| formula | case | functional | remark | lower limit of log10 of the uptake rate on Cu(111) over that on HfO2 (150 °C) | lower limit of log10 of the uptake rate on Cu(111) over that on HfO2 (250 °C) | lower limit of log10 of the uptake rate on Cu(111) over that on HfO2 (350 °C) | upper limit of log10 of the uptake rate on Cu(111) over that on HfO2 (150 °C) | upper limit of log10 of the uptake rate on Cu(111) over that on HfO2 (250 °C) | upper limit of log10 of the uptake rate on Cu(111) over that on HfO2 (350 °C) |
|---|---|---|---|---|---|---|---|---|---|
| clean Cu(111) vs. amorphous HfO2 with 6.7 OH/nm² | initial uptake of methoxo(methyl)bis(methylcyclopentadienyl)hafnium with no inhibitor, at 10 Pa precursor | transition-state theory on r²SCAN+rVV10 (no better than guessing on published processes) | this method missed its lab check on sticking probabilities; first steps on ideal surfaces, not a film's selectivity; one patch of a glass that a learned potential made; the limits are for a further step that takes 1 s or no time; this approach missed its lab check on selectivity; uptake on Cu(111) may be too high; uptake on HfO2 may be too low | -5.3 | -3.3 | -2.9 | 1.2 | 1.7 | 1.4 |